Computed values

We ran r2SCAN+SOC on FePdPt2 (space group P4/mmm) and found that its Fe orbital magnetic moment (spin quantization axis along c) is 0.059 Bohr magnetons, its Pd orbital magnetic moment (spin quantization axis along c) is 0.018 Bohr magnetons, its Pt orbital magnetic moment (spin quantization axis along c) is 0.059 Bohr magnetons, its m_orb(Fe) for M ∥ a is 0.061 Bohr magnetons, its m_orb(Pd) for M ∥ a is 0.002 Bohr magnetons and its m_orb(Pt) for M ∥ a is 0.086 Bohr magnetons.

We ran r2SCAN meta-GGA on beta-magnesium molybdate (space group #12) (at 300 K) and found that its 100 × τ_4ph⁻¹/τ_total⁻¹ for heat-carrying modes is 15 and its percentage of lattice thermal conductivity from wave-like tunnelling is 22.

When Bi2SnIn2 (space group #12) is calculated with r2SCAN+rVV10, the lowest plasmon frequency is 12.04 eV and the spectral width of the hyperbolic regime is 0.00 eV.

We ran r2SCAN meta-GGA on SnHfIr2 (space group #194) and found that its magnitude of the Ir quadrupole coupling constant is 490 MHz and its frequency of the uppermost Ir NQR line is 245 MHz.

We ran r2SCAN meta-GGA on Ag2SrGeS4 (space group #23) and found that its root-mean-square displacement of germanium atoms along a at 298 K is 0.092 angstrom, its b-axis RMS displacement of Ge at 298 K is 0.101 angstrom, its 298 K rms displacement ⟨u_c²⟩^(1/2) of germanium atoms is 0.101 angstrom, its root-mean-square displacement of sulfur atoms along a at 298 K is 0.108 angstrom, its b-axis RMS displacement of S at 298 K is 0.114 angstrom and its 298 K rms displacement ⟨u_c²⟩^(1/2) of sulfur atoms is 0.123 angstrom.

We ran r2SCAN+rVV10 on Ag2CdGeTe3Se (space group Cm) and found that its root-mean-square displacement of selenium atoms along a at 298 K is 0.122 angstrom, its b-axis RMS displacement of Se at 298 K is 0.159 angstrom and its 298 K rms displacement ⟨u_c²⟩^(1/2) of selenium atoms is 0.123 angstrom.

When FeWSi (space group #62) is calculated with r2SCAN meta-GGA, the T_CW is 107 K.

We ran HSE06+SOC on conduction electrons in Sn2PtFeNb2 (space group #122) and found that its Seebeck coefficient at 300 K and a carrier concentration of 1e+18 cm⁻³ is -458 uV/K, its Seebeck coefficient at 300 K and a carrier concentration of 1e+19 cm⁻³ is -264 uV/K, its Seebeck coefficient at 300 K and a carrier concentration of 1e+20 cm⁻³ is -98 uV/K and its Seebeck coefficient at 300 K and a carrier concentration of 1e+21 cm⁻³ is -37 uV/K.